TASK gives orthorhombic Ge1 N2 Sn1 (Ima2) a directionally averaged hole effective mass (harmonic mean) of 0.588 mₑ.
r2SCAN+rVV10 gives a (0 1 0)-oriented surface of orthorhombic Co1 Mo1 Ni2 Si5 (Imm2) (3.8-Å-thick slab) a calculated energy gap of 0.00 eV.
r2SCAN gives the (110) surface of Ca3CuN2O (P4/mmm) (9.8 Å film) a workfunction of 3.36 eV.
r2SCAN gives neutral S on the Pb site (site 3 of 3) in monoclinic Pb3 S5 Zn2 (Cm) (30-atom simulation cell) an avg. 1NN radial relaxation around the defect (+ outward, − inward) of -0.140 Å and a maximum host-atom displacement of 0.386 Å.
PET-OMAD-S (machine-learned potential) predicts that hexagonal Au1 Ga1 N2 Zr4 (P-6m2) has a cell volume per atom of 15.9 Å³/atom.
rMS-RPBEl predicts that Zr substituting for Ta (14-fold site) in Ta2Se (P4/nmm) (1 in 16) has a D(E) averaged from about 0.4 eV below to about 0.4 eV above E_F of 0.562 states/eV per atom.
N12 predicts that monoclinic Ba2 O8 Sn3 (C2/m) has a ΔE_f of -2.10 eV per atom.
N12-SX predicts that a neutral N vacancy (next to 4 Ga) in InGa2N2As (P3m1) (48-atom cell) (remark: doubtful) has a net spin magnetization integrated over the cell of 0.000 Bohr magnetons and a highest spin magnetic moment among all atomic sites of 0.002 Bohr magnetons.